First-principles data

| crystal | symmetry | system | method | remark | result |
|---|---|---|---|---|---|
| aluminum (Al) | - | Ge on a lattice site | GGA-PBEsol | this method missed its lab check | relaxation volume ΔV_rel 1.8 Å³; slope of the defect formation energy versus biaxial strain in the (111) plane (tensile positive) -10 meV/%; ∂E_form/∂ε for [100] uniaxial loading with free lateral relaxation, tensile strain positive -3 meV/% |
| C54 TiSi2 | Fddd | S on Si's site | GGA-PBEsol | not checked against measurements | relaxation volume ΔV_rel -1.5 Å³; slope of the defect formation energy versus biaxial strain in the (001) plane (tensile positive) 18 meV/%; ∂E_form/∂ε for [100] uniaxial loading with free lateral relaxation, tensile strain positive 9 meV/% |
| zinc-blende InP | F-43m | vacancy of P, in its lowest form at each charge | HSE | - | V_rel (q = -1, E_F = VBM) -24.5 Å³; relaxation volume of the defect with charge -1, electron chemical potential at the CBM -38.7 Å³; minimum dE_f/dε over defect orientations for biaxial tensile strain in the (001) plane, q = -1, E_F at the VBM 19 meV/%; upper bound over defect orientations of the formation energy change per unit tensile biaxial strain in the (001) plane, charge -1, Fermi level at VBM 259 meV/%; rate of change of the formation energy with uniaxial-stress tensile strain along [110], q = -1, Fermi energy at the valence band edge, lowest value over orientations 9 meV/%; formation energy change per unit tensile strain under [110] uniaxial stress, highest value over orientations, q = -1, E_F at the valence band maximum 128 meV/% |
| B31 nickel monosilicide | - | He in an interstitial position, in the lowest form on its migration path | r²SCAN | not checked against measurements | relaxation volume ΔV_rel 7.2 Å³ |
| 4H-silicon carbide | - | vacancy–H defect pair (V_C–H_i), in its lowest form at each charge | r²SCAN | not checked against measurements | V_rel (q = +1, E_F = VBM) 1.6 Å³; relaxation volume of the defect with charge +1, electron chemical potential at the CBM 2.0 Å³; dE_f/dε_∥ ((001) biaxial strain, tension positive, charge state +1, E_F = E_VBM) 32 meV/%; rate of change of the formation energy with uniaxial-stress tensile strain along [100], q = +1, Fermi energy at the valence band edge, lowest value over orientations -17 meV/%; formation energy change per unit tensile strain under [100] uniaxial stress, highest value over orientations, q = +1, E_F at the valence band maximum 72 meV/% |
| aluminum nitride (AlN) | - | P replacing N, in its lowest form at each charge | r²SCAN | not checked against measurements | V_rel (q = +2, E_F = VBM) 14.3 Å³; relaxation volume of the defect with charge +2, electron chemical potential at the CBM 27.8 Å³; dE_f/dε_∥ ((001) biaxial strain, tension positive, charge state +2, E_F = E_VBM) -193 meV/%; rate of change of the formation energy with uniaxial-stress tensile strain along [100], q = +2, Fermi energy at the valence band edge, lowest value over orientations -100 meV/%; formation energy change per unit tensile strain under [100] uniaxial stress, highest value over orientations, q = +2, E_F at the valence band maximum -53 meV/% |
| monoclinic hafnia | - | Si replacing Hf, in its lowest form at each charge | r²SCAN | not checked against measurements | V_rel (q = -1, E_F = VBM) 5.2 Å³; relaxation volume of the defect with charge -1, electron chemical potential at the CBM 4.3 Å³ |
| α-quartz silica | P3_221 | Mg in an interstitial position, in the lowest form on its migration path | HSE | not checked against measurements | V_rel (q = +2, E_F = VBM) -1.3 Å³; relaxation volume of the defect with charge +2, electron chemical potential at the CBM 32.3 Å³ |
| sinoite (disilicon dinitride oxide) | - | F–O defect pair (F_O–O_N), in its lowest form at each charge | r²SCAN | not checked against measurements | V_rel (q = -2, E_F = VBM) 6.5 Å³; relaxation volume of the defect with charge -2, electron chemical potential at the CBM -14.8 Å³; dE_f/dε_∥ ((001) biaxial strain, tension positive, charge state -2, E_F = E_VBM) 4 meV/%; strain derivative of the defect formation energy under uniaxial tension along [100], charge state -2, Fermi level at the VBM -122 meV/% |
| monoclinic gallium(III) oxide | - | Ti replacing Ga, in its lowest form at each charge | HSE | not checked against measurements | V_rel (q = 0) 3.4 Å³ |
| MgO | Fm-3m | B on Mg's site next to N on O's site, in its lowest form at each charge | HSE | not checked against measurements | V_rel (q = 0) 3.1 Å³; (dE_f/dε_∥)_min over orientations, (001) biaxial strain, tension positive, q = 0 -61 meV/%; biaxial strain coefficient of the defect formation energy ((001) plane, tensile positive), highest value over all orientations, charge state 0 -36 meV/%; rate of change of the formation energy with uniaxial-stress tensile strain along [110], q = 0, lowest value over orientations -52 meV/%; maximum ∂E_form/∂ε over orientations, uniaxial tension along [110] with lateral relaxation, charge state 0 14 meV/% |
| β-silicon nitride | - | nitrogen–silicon divacancy (V_N–V_Si), in its lowest form at each charge | DD-r2SCAN | not checked against measurements | V_rel (q = -1, E_F = VBM) -7.6 Å³; relaxation volume of the defect with charge -1, electron chemical potential at the CBM -9.8 Å³; dE_f/dε_∥ ((001) biaxial strain, tension positive, charge state -1, E_F = E_VBM) 280 meV/%; rate of change of the formation energy with uniaxial-stress tensile strain along [100], q = -1, Fermi energy at the valence band edge, lowest value over orientations 0 meV/%; formation energy change per unit tensile strain under [100] uniaxial stress, highest value over orientations, q = -1, E_F at the valence band maximum 186 meV/% |